Compound	Space group	Case	Method	Remark	E_f [eV]
InAl3P4	R3m	neutral Al monovacancy (VAl) (site 1 of 3), 32-atom cell, from the pure elements	vdW-DF-cx	doubtful: it includes the strain energy of another functional's geometry	4.72
In2BiSbTe4	P2/m	neutral In vacancy (site 2 of 2), 32-atom cell, from the pure elements	DFT-r2SCAN	doubtful	0.10